Task: estimate the r2SCAN meta-GGA result for tetragonal Y2Ge2O7.
Answer: mass density 5.01 g cm⁻³, energy above the convex hull of competing phases 8 meV/atom and cohesion energy 6.11 eV/atom

Q: What does r²SCAN+U give for Fe7Zn2O12 (I41/amd, tetragonal)?
A: The shear modulus μ is 71 GPa and the Young modulus is 189 GPa.